DFT results

| formula | space group | case | theory | remark | result |
|---|---|---|---|---|---|
| ordered Sc0.25In0.5Al0.25N | C2/m | - | GGA-PBEsol | - | wavenumber of the lowest-lying optical phonon at the Brillouin zone centre (negative if imaginary) 129.0 cm-1; direction-averaged optical dielectric constant 8.512; mean long-wavelength refractive index 2.917 |
| Ga2Hf2La | I4/mmm | - | PET-OMat-S (machine-learned potential) | - | wavenumber of the lowest-lying optical phonon at the Brillouin zone centre (negative if imaginary) 64.09 cm-1 |
| FeCr3W2 | Amm2 | constrained to the W2Cr3Mo lattice | r²SCAN | doubtful | wavenumber of the lowest-lying optical phonon at the Brillouin zone centre (negative if imaginary) 115.3 cm-1 |
| Hf2BiNaO6 | Imm2 | +1% uniaxial strain parallel to [001] | r²SCAN | - | wavenumber of the lowest-lying optical phonon at the Brillouin zone centre (negative if imaginary) 29.64 cm-1 |